Ge1 Mg1 O3 (space group C2/m, no. 12), (100) surface plane, 6.2 Å film by GGA-PBEsol -> avg. NN distance rNN 1.830 Å, film thickness measured between the outermost atomic centers 6.090 Å, shortest interatomic distance 1.766 Å
Br1 Fe2 P1 (space group P4mm, no. 99), nanosheet, 3 layers by PBE+D3(BJ) -> N(E) within ~0.2 eV of EF 0.635 states/eV per atom, spin polarization near the Fermi level -15.26 %, largest atomic spin magnetic moment 2.285 μ_B
SnGeBi4Te8 (space group P-1), Br substituting for Te (site 2 of 4), 1 in 16 by SevenNet-0 (machine-learned potential) (remark: doubtful: it includes the strain energy of another functional's geometry) -> ΔE_sub -0.7 eV
K2PtH4 (space group I4/mmm), (100) surface, 8.5 Å film by GGA-PBE (remark: doubtful: it includes the strain energy of another functional's geometry) -> surface formation energy 0.3 J/m²
ordered Ta0.5Nb0.5P (space group Imm2, no. 44), (100) surface plane, 9.9 Å film by HSE06 hybrid DFT -> E_vac − EF 4.8 eV
tetragonal LaVO4 (space group I41/amd), (110) surface, 10.5 Å film by DFT-LDA -> E_vac − E_VBM 7.4 eV
SnP (space group I4mm), (100) surface, 7.7 Å film by GGA-PBE -> calculated energy gap 0.0 eV
B3 AgBr by r2SCAN meta-GGA -> static k value 6; vs observed: AgBr (Fm-3m): static permittivity 12.5 (298 K)
Ni, C_i[0], 27-atom cell, from the pure elements by DFT-LDA -> defect formation energy 0.8 eV
Sc2GaAl3N6 (space group C2/m) by GGA-PBE -> calculated density 4.630 g/cm³, avg. NN distance rNN 2.087 Å, unit-cell edge length a 5.216 Å, b-axis lattice constant 9.046 Å, c-axis length 5.228 Å, angle β between the conventional lattice vectors a and c 109.3 degrees
ordered Ta0.5Nb0.5N (space group P-6m2, no. 187), (11-20) surface plane, 7.4 Å film by GGA-PBEsol (remark: doubtful: it includes the strain energy of another functional's geometry) -> surface formation energy 3.4 J/m²
Ga1 Hg1 O4 Sc1 (space group R3m, no. 160) by SevenNet-0 (machine-learned potential) (remark: without LO-TO splitting) -> ω_max(Γ) 600 cm⁻¹
Au1 Rb1 (space group Pm-3m, no. 221), V_Au[0], 32-atom cell by GGA-PBEsol -> calculated largest energy gap near the Fermi level 0.424 eV, calculated energy of the lowest unoccupied state relative to the highest occupied state 0.000 eV
ordered In0.5Ga0.5N (space group Pmc21, no. 26), V_In[0], 32-atom cell by GGA-PBE -> total magnetization of the cell 3 μ_B, largest atomic spin magnetic moment 0.229 μ_B
Hf1 S2 Se2 Sn1 (space group Pm, no. 6), nanosheet, 2 layers by SevenNet-0+D3(BJ) (machine-learned potential) -> cleavage energy Ecl 0.4 J/m²
Janus SnSSe (space group P3m1, no. 156), nanosheet, 1 layer by r²SCAN+D3(BJ) (remark: doubtful) -> EA 5.1 eV
Ni2GeSi (space group Pmc21) by optB86b-vdW -> N(E) within ~0.4 eV of EF 0.310 states/eV per atom
Co1 P2 (space group P21/c, no. 14), (010) surface plane, 11.1 Å film by PET-MAD-S 1.6+D3(BJ) (machine-learned potential) -> surface formation energy 2.0 J/m²
C3 Hf4 N1 (space group Pm-3m, no. 221), Se_C, 1 in 12 by GGA-PBEsol (remark: doubtful: it includes the strain energy of another functional's geometry) -> ΔE_sub 2.2 eV
Pt3 S1 Se5 (space group R3, no. 146) by PBE+D3(BJ) -> unit-cell edge length a 6.474 Å, c-axis length 14.44 Å, calculated density 9.621 g/cm³, avg. NN distance rNN 2.476 Å, mean interlayer distance 4.813 Å
SbTe2I (space group Pmma), (001) surface, 17.0 Å film by r2SCAN meta-GGA -> E_vac − EF 5.1 eV
ordered Sn0.5Ge0.5Se2 (space group I-4, no. 82) by GGA-PBEsol -> unit-cell edge length a 5.811 Å, c-axis length 10.12 Å
PbSiGe2 (space group Cm), (010) surface, 8.4 Å film by PET-OMAD-S (machine-learned potential) -> surface formation energy 0.8 J/m²
Be3ZnSSe3 (space group R3m) by r²SCAN+rVV10 -> volume per atom 18 Å³ per atom